compound  space group  case  method  remark  result
LaYRh6Al4  P6/mmm, no. 191  -  WC  doubtful  density of states within about 0.4 eV of the Fermi level 0.517 states/eV per atom
Cd2SSe  R-3m, no. 166  +0.8% biaxial strain in the (0001) plane  PET-OMat-S (machine-learned potential)  -  volume 22.5 Å³ per atom